amorphous form of InGaZnO₄, H atom (neighbours Ga at 1.60 Å (which has 3 O), Ga at 2.12 Å (4 O); nearest O at 2.47 and 2.63 Å) at an O vacancy holding one H (charge -1; as H on metal; the missing O was bonded to 2 In and 1 Ga; nearest metals Ga at 2.1 Å, Ga at 2.3 Å, In at 2.6 Å, In at 2.8 Å and In at 3.5 Å) by r²SCAN (remark: such values missed their lab check, which had only other elements; a learned potential made the glass; it may ionize in a larger cell; metals trap two of the electrons, and in HSE06 such forms are almost never as stable as charge +1) → ²H quadrupolar coupling constant (C_Q) 0.073 MHz, electric field gradient asymmetry parameter 0.08